First-principles data

With HSE06 hybrid DFT, we obtain for the H interstitial near the interface between HfO₂/SiO₂ and Si₀.₇₅Ge₀.₂₅(001) strained to Si (0.6 Å into the Si0.75Ge0.25 from interface 1, the upper (001) face of Si0.75Ge0.25 against SiO2, bonded to 2 Si at charge +1, bonded to 1 Si at charge -1) (remark: one site in one model; its rebonding leaves an atom further out short of a bond; this method missed its lab check) a thermodynamic charge transition level ε(+1/-1) referenced to the Si₀.₇₅Ge₀.₂₅ valence band maximum of 0.50 eV, an EC − Et (+1/-1, Si₀.₇₅Ge₀.₂₅) of 0.42 eV, a defect level (+1/-1) above EV of a-SiO₂ of 4.71 eV, a thermodynamic transition level (+1/-1), energy below the conduction band minimum of amorphous SiO₂ of 2.76 eV, a defect level (+1/-1) above EV of a-HfO₂ of 3.95 eV and a thermodynamic transition level (+1/-1), energy below the conduction band minimum of amorphous HfO₂ of 1.60 eV. Calculations on a near-interface V_O–F complex for SiO₂ on Si₀.₇₅Ge₀.₂₅(001) pseudomorphically strained to Si (in the Si₀.₇₅Ge₀.₂₅, 0.3 Å away from interface 1) with r2SCAN meta-GGA (remark: one site in one model; a metastable level in HSE06; the same calculation in HSE06 missed its lab check) yield a thermodynamic charge transition level ε(+1/0) referenced to the Si₀.₇₅Ge₀.₂₅ valence band maximum of 0.45 eV and a thermodynamic charge transition level ε(0/-1) referenced to the Si₀.₇₅Ge₀.₂₅ valence band maximum of 0.36 eV. With r2SCAN meta-GGA, we obtain for N on Si's site near the interface of pseudomorphic Si0.75Ge0.25 on Si(001) (d_int = 0.3 Å (in Si, from interface #1)) (remark: one site in one model; the same calculation in HSE06 missed its lab check) a thermodynamic charge transition level ε(0/-1) referenced to the Si₀.₇₅Ge₀.₂₅ valence band maximum of 0.40 eV.